DFT results

Calculations on gaseous Ir(hfac)(C2H4)2 (name: bis(ethylene)(hexafluoroacetylacetonato)iridium) with ωB97M-V//ωB97X-D3(BJ) (remark: not checked against measurements) yield a VIE of 7.87 eV, an adiabatic ionisation potential (AIP) of 7.65 eV, a vertical first electron affinity of 1.37 eV, an adiabatic EA of 1.84 eV and an anion VDE of 2.17 eV.

With ωB97M-V//ωB97X-D3(BJ), we obtain for gaseous Ga(GeH3)Cl2 (name: dichloro(germyl)gallium) (remark: not checked against measurements) a VIE of 10.43 eV, an adiabatic ionisation potential (AIP) of 9.60 eV, a vertical first electron affinity of 0.31 eV, an adiabatic EA of 1.53 eV and an anion VDE of 2.61 eV.

Calculations on gaseous TiMe3 (name: trimethyltitanium) with B2GP-PLYP-D3(BJ)//ωB97X-D3(BJ) (remark: not checked against measurements) yield a VIE of 7.29 eV, an adiabatic ionisation potential (AIP) of 6.86 eV and a vertical first electron affinity of 0.23 eV.

Calculations on gaseous Ni(O)H (name: hydridooxonickel) with r²SCAN-D4//ωB97X-D3(BJ) (remark: not checked against measurements; a ground state's spin is unsure) yield a VIE of 10.66 eV, an adiabatic IE with rearrangement upon ionization of 6.80 eV, a vertical first electron affinity of 2.65 eV and an adiabatic EA of 2.70 eV.

With r²SCAN-D4//ωB97X-D3(BJ), we obtain for gaseous BH3(NH3) (name: amminetrihydridoboron) (remark: not checked against measurements) a VIE of 10.38 eV and an adiabatic ionisation potential (AIP) of 8.94 eV.

With PBE0-D3(BJ)//ωB97X-D3(BJ), we obtain for gaseous Ti(C5Me5)(OMe) (name: methoxo(pentamethylcyclopentadienyl)titanium) (remark: not checked against measurements) a VIE of 5.53 eV, an adiabatic ionisation potential (AIP) of 5.44 eV and a vertical first electron affinity of 0.03 eV.

Calculations on gaseous CF2=C=CF2 (name: tetrafluoroallene) with r²SCAN-D4//ωB97X-D3(BJ) (remark: this method's mean absolute error is over its lab check's limit) yield a VIE of 10.64 eV and an adiabatic EA of 0.72 eV.

With B2GP-PLYP-D3(BJ)//ωB97X-D3(BJ), we obtain for gaseous BCl(OMe) (name: chloro(methoxo)boron) (remark: not checked against measurements) a VIE of 8.31 eV, an adiabatic ionisation potential (AIP) of 6.51 eV, a vertical first electron affinity of 0.34 eV, an adiabatic EA of 0.80 eV and an anion VDE of 1.48 eV.